Calculated properties

HSE06//r2SCAN+rVV10 gives initially bare Si(100), with buckled dimers (p(2×2)), after adsorbing 5.1 HBr per nm² (1.18 nm² cell) (remark: a rebuilt layer, which a real surface needn't reach; r2SCAN+rVV10 missed its lab check on level shifts) a valence band maximum of the slab's upper half relative to vacuum of -6.20 eV and a lowest unoccupied state in the upper half of the slab, referenced to the vacuum level of -4.22 eV. r2SCAN+rVV10 gives fluorinated bixbyite Y2O3(111), with 3.1 bridging F per nm² (lateral cell area of 1.94 nm²) a valence band maximum of the slab's upper half relative to vacuum of -6.03 eV and a lowest unoccupied state in the upper half of the slab, referenced to the vacuum level of -1.80 eV. r2SCAN+rVV10 predicts that a rearranged form of hydroxylated tetragonal SrTiO3(001), SrO-ended, with OH that bridge two Sr and lattice OH (lateral cell area of 1.21 nm²) has a valence band maximum of the slab's upper half relative to vacuum of -4.97 eV and a lowest unoccupied state in the upper half of the slab, referenced to the vacuum level of -2.39 eV. HSE06//r2SCAN+rVV10 gives β-Si3N4(10-10) with 4.5 NH2 and 4.5 NH per nm², in which F has replaced 3.0 NH2 per nm² (lateral cell area of 1.32 nm²) a valence band maximum of the slab's upper half relative to vacuum of -6.24 eV and a lowest unoccupied state in the upper half of the slab, referenced to the vacuum level of -0.93 eV. HSE06//r2SCAN+rVV10 gives a rearranged form of bare monoclinic ZrO2(001), after replacing 5.6 O per nm² by 2 F each (1.07 nm² cell) a valence band maximum of the slab's upper half relative to vacuum of -9.75 eV and a lowest unoccupied state in the upper half of the slab, referenced to the vacuum level of -3.99 eV. r2SCAN+rVV10 predicts that diamond(100)-(2×1), with one H on each dimer atom, after adsorbing 3.0 HCl per nm² (1.01 nm² cell) (remark: a rebuilt layer, which a real surface needn't reach; this method missed its lab check on level shifts) has a valence band maximum of the slab's upper half relative to vacuum of -5.13 eV and a lowest unoccupied state in the upper half of the slab, referenced to the vacuum level of -1.23 eV. r2SCAN+rVV10 gives initially bare 4H-SiC(11-20) after adsorption of 1.9 H per nm² (lateral cell area of 1.07 nm²) (remark: this method missed its lab check on level shifts) a valence band maximum of the slab's upper half relative to vacuum of -5.48 eV and a lowest unoccupied state in the upper half of the slab, referenced to the vacuum level of -4.44 eV. HSE06//r2SCAN+rVV10 predicts that GaN(10-10), with one NH2 on each top Ga and one H on each top N, after replacing 6.1 NH2 per nm² by F (0.99 nm² cell) has a valence band maximum of the slab's upper half relative to vacuum of -8.67 eV and a lowest unoccupied state in the upper half of the slab, referenced to the vacuum level of -4.83 eV. r2SCAN+rVV10 gives a rearranged form of fluorinated α-Al2O3(1-102), with terminal F and bridging F, after adsorbing 4.9 HF per nm² (lateral cell area of 1.22 nm²) (remark: a rebuilt layer, which a real surface needn't reach) a valence band maximum of the slab's upper half relative to vacuum of -8.49 eV and a lowest unoccupied state in the upper half of the slab, referenced to the vacuum level of -1.92 eV. r2SCAN+rVV10 gives initially bare Cu2O(111) after substitution of 4.8 O per nm², each by 2 Cl (lateral cell area of 1.24 nm²) (remark: a rebuilt layer, which a real surface needn't reach) a valence band maximum of the slab's upper half relative to vacuum of -5.89 eV and a lowest unoccupied state in the upper half of the slab, referenced to the vacuum level of -4.48 eV. HSE06//r2SCAN+rVV10 predicts that initially bare GaAs(110), after adsorbing 8.9 HCl per nm² (1.35 nm² cell) (remark: a rebuilt layer, which a real surface needn't reach; r2SCAN+rVV10 missed its lab check on level shifts) has a valence band maximum of the slab's upper half relative to vacuum of -5.77 eV and a lowest unoccupied state in the upper half of the slab, referenced to the vacuum level of -3.72 eV. r2SCAN+rVV10 predicts that the amorphous Si2N2O slab with 1.7 NH2, 3.4 OH and 3.4 NH per square nanometre, after adsorbing 6.8 HF per square nanometre (lateral cell area of 1.18 nm²) (remark: a rebuilt layer, which a real surface needn't reach; one patch of a glass that a learned potential made; the starting surface has a lower form) has a valence band maximum of the slab's upper half relative to vacuum of -6.03 eV and a lowest unoccupied state in the upper half of the slab, referenced to the vacuum level of -1.11 eV. HSE06//r2SCAN+rVV10 predicts that initially unmodified, bare monoclinic WO3(001) in which 5.5 O per square nanometre have each given way to 2 Cl (lateral cell area of 1.08 nm²) (remark: a rebuilt layer, which a real surface needn't reach) has a valence band maximum of the slab's upper half relative to vacuum of -8.31 eV and a lowest unoccupied state in the upper half of the slab, referenced to the vacuum level of -6.28 eV. r2SCAN+rVV10 predicts that the clean InP(110) surface after uptake of 5.4 Br atoms/nm² (lateral cell area of 1.47 nm²) (remark: a rebuilt layer, which a real surface needn't reach; this method missed its lab check on level shifts) has a valence band maximum of the slab's upper half relative to vacuum of -6.73 eV and a lowest unoccupied state in the upper half of the slab, referenced to the vacuum level of -5.28 eV. HSE06//r2SCAN+rVV10 gives initially bare (110)-oriented rutile GeO2 after replacement of 0.9 × 10¹⁴ O atoms/cm² with 2 Br per atom removed (lateral cell area of 1.07 nm²) (remark: sensitive to the slab's thickness) a valence band maximum of the slab's upper half relative to vacuum of -8.02 eV and a lowest unoccupied state in the upper half of the slab, referenced to the vacuum level of -5.50 eV. HSE06//r2SCAN+rVV10 gives initially bare rutile TiO2(110), after replacing 1.7 O per nm² by S (lateral cell area of 1.15 nm²) (remark: sensitive to the slab's thickness) a valence band maximum of the slab's upper half relative to vacuum of -8.01 eV and a lowest unoccupied state in the upper half of the slab, referenced to the vacuum level of -5.00 eV.